{"compound": "ScRuNiZn", "space_group": "F-43m, cubic", "method": "SevenNet-0 (machine-learned potential)", "longitudinal speed of sound in a polycrystal [km/s]": 4.648, "transverse speed of sound in a polycrystal [km/s]": 1.961, "elastic Debye temperature [K]": 271.3}
{"compound": "Cs2KCdF6", "space_group": "C2/m, monoclinic", "system": "Vac_Cs^0, relative to the pure elements, supercell of 30 atoms", "method": "r2SCAN", "remark": "doubtful", "defect formation energy [eV]": 6.80}
{"compound": "cubic calcium metagermanate perovskite", "method": "HSE06", "theoretical band gap [eV]": 2.81}
{"compound": "In5NAs3Sb", "space_group": "R3m, rhombohedral", "system": "(11-20) surface, 4.2-Å-thick slab", "method": "PET-OMAD-S (machine-learned potential)", "surface energy [J/m²]": 0.30}
{"compound": "alpha-tellurium dioxide", "space_group": "P4_12_12, tetragonal", "system": "(101) surface, 12.2-Å-thick slab", "method": "TM", "ionization potential [eV]": 6.14}
{"compound": "Al2Se2S", "space_group": "P1, triclinic", "method": "PBE0-1/3", "remark": "doubtful: it includes the strain energy of another functional's geometry", "energy of mixing from Al2S3 and Al2Se3 in the Imm2 structure [meV/atom]": 4.866}
{"compound": "Bi2SO6", "space_group": "C2/c, monoclinic", "system": "Te_S, substitution level 1/4", "method": "r2SCAN", "lattice constant a [Å]": 14.27, "lattice constant b [Å]": 4.375, "lattice constant c [Å]": 8.239, "mean distance from the doped site to its 4 nearest neighbours [Å]": 1.814, "change in volume per atom [%]": 4.681}
{"compound": "Ti2Ga", "space_group": "Cmcm, orthorhombic", "system": "Hf_Ti (next to 4 Ga and 8 Ti), substitution level 1/24", "method": "r2SCAN", "substitution energy [eV]": 0.50}
{"compound": "CaRhSb2", "space_group": "R3m, rhombohedral", "system": "(11-20) surface, 8.5-Å-thick slab", "method": "HSE06", "ionization potential [eV]": 4.01}
{"compound": "rock-salt indium monoselenide", "space_group": "Fm-3m, cubic", "method": "PBEsol+SOC", "density of states within about 0.4 eV of the Fermi level [states/eV per atom]": 0.438}
{"compound": "A15 Nb3Ge", "space_group": "Pm-3n", "system": "Na substituting for Ge, 1 in 8", "method": "r²SCAN+SOC", "substitution energy [eV]": 4.65}
{"compound": "MgNbZn2", "space_group": "P4/mmm, tetragonal", "system": "(110) surface, 8.3-Å-thick slab", "method": "r2SCAN", "mean distance to the nearest neighbour [Å]": 2.751, "distance between the film's outermost nuclei [Å]": 6.902, "shortest distance between two atoms [Å]": 2.704}
{"compound": "Ga8Al3", "space_group": "C2/m, monoclinic", "method": "r²SCAN+SOC", "remark": "doubtful: it includes the strain energy of another functional's geometry", "energy of formation [eV per atom]": 0.12}
{"compound": "RuCoCuAl", "space_group": "F-43m", "system": "(110) surface, 4.1 Å film", "method": "PBEsol", "mean distance to the nearest neighbour [Å]": 2.488, "distance between the film's outermost nuclei [Å]": 2.628, "shortest distance between two atoms [Å]": 2.482}
{"compound": "barium zincate", "space_group": "Pna2_1, orthorhombic", "method": "HSE12", "theoretical band gap [eV]": 4.27}
{"compound": "Mg14SiSb", "space_group": "P-6m2", "system": "neutral O interstitial, 32-atom cell", "method": "PBEsol", "density of states within about 0.4 eV of the Fermi level [states/eV per atom]": 0.351}
{"compound": "beta-HCoO2", "system": "Vac_Co^0, relative to the pure elements, supercell of 64 atoms", "method": "r²SCAN+rVV10", "remark": "doubtful: the cell's symmetry or starting geometry may have kept it from a lower structure", "defect formation energy [eV]": 4.97}
{"compound": "PtAu3", "space_group": "Pmmm", "system": "(110) surface, 4.6 Å film", "method": "r2SCAN", "work function [eV]": 5.59}
{"compound": "Cr3Fe2Ir4", "space_group": "Immm, orthorhombic", "method": "MACE-MPA-0 (machine-learned potential)", "remark": "not the ground state", "energy of formation [eV per atom]": -0.09}
{"compound": "Heusler NbCo2Al", "space_group": "Fm-3m", "system": "Mo substituting for Nb, 1 in 8", "method": "PBEsol", "substitution energy [eV]": 0.91}
{"compound": "ordered Ga0.6Al0.4P", "space_group": "Imm2, orthorhombic", "system": "(100) surface, 5.8-Å-thick slab", "method": "PBEsol", "theoretical band gap [eV]": 0.37}
{"compound": "Sc4TiAs5", "system": "(100)-oriented slab, ~8 Å slab cut parallel to the {310} planes of the cubic parent structure", "method": "PBEsol", "density of states within about 0.2 eV of the Fermi level [states/eV per atom]": 0.412}
{"compound": "CaIrInGa2Al", "space_group": "Pmma, orthorhombic", "system": "(001) surface, 21.3-Å-thick slab", "method": "PBEsol", "work function [eV]": 3.26}
{"compound": "HfSnS2Se2", "space_group": "P3m1, trigonal", "system": "Cl_Se (site 2 of 4), substitution level 1/16", "method": "optB88-vdW", "remark": "doubtful", "theoretical widest gap near the Fermi level [eV]": 0.281}
{"compound": "La2MnIr3", "space_group": "R-3m", "system": "Ru substituting for Ir, 1 in 12", "method": "r2SCAN", "density of states within about 0.4 eV of the Fermi level [states/eV per atom]": 0.659, "spin polarisation near the Fermi level [%]": -6.95, "net spin moment of the cell [μB]": 14.12, "largest spin moment on one atom [μB]": 3.714}
{"compound": "TaRu3Ge2", "system": "(101)-oriented slab, roughly 11 angstroms thick, using the ordered phase's crystallographic axes", "method": "SCAN+rVV10", "density of states within about 0.2 eV of the Fermi level [states/eV per atom]": 0.469}
{"compound": "Au6Cu7", "space_group": "R-3m, rhombohedral", "system": "(10-11) surface, 4.2-Å-thick slab", "method": "PBEsol", "work function [eV]": 4.97}
{"compound": "ordered CdS0.5Te0.5", "space_group": "R3m, rhombohedral", "system": "(11-20) surface, 8.7-Å-thick slab", "method": "Stillinger-Weber (force field)", "surface energy [J/m²]": 0.66}
{"compound": "ScAg3P2O8", "space_group": "C2/m, monoclinic", "method": "HSE06", "mean distance from P to its 4 nearest neighbours [Å]": 1.536}
{"compound": "barium cuprate", "space_group": "P3_121, trigonal", "system": "O_i^0, relative to the pure elements, supercell of 36 atoms", "method": "vdW-DF-cx", "remark": "doubtful: it includes the strain energy of another functional's geometry", "defect formation energy [eV]": -1.71}
{"compound": "AgBr3", "space_group": "R-3m", "system": "(10-10) surface, 12.1 Å film", "method": "PBEsol", "electron affinity [eV]": 6.05}
{"compound": "ordered CaPbTe0.5S1.5", "space_group": "I4/mmm, tetragonal", "method": "MS0", "energy of formation [eV per atom]": -1.25}